Computed values

- NaCdIrH₆ in F-43m, at 7.5 GPa: PBEsol lowest zone-center optical phonon frequency (negative if imaginary) 99.75 cm⁻¹